Simulation summary

Cu2O(100) slab with 5.6 bridge-bonded OH per nm² (native Cu oxide model), (2,4-dimethylpentadienyl)(ethylcyclopentadienyl)ruthenium adsorbed, A = 1.43 nm² per cell by r2SCAN+rVV10 (remark: crowded by its periodic images) → nearest-neighbor distance from the molecule's H to surface Cu 2.35 angstrom, net Bader charge of the adsorbed molecule 0.01 e